Calculated properties

Q: What does DFT-LDA give for Fe4O3F5 [Amm2, orthorhombic]?
A: The average DOS within approximately ±0.4 eV of the Fermi level is 0.421 states/eV per atom, the electron spin polarization in an energy window around E_F is -12.89 % and the maximum site-projected spin moment is 3.663 μB.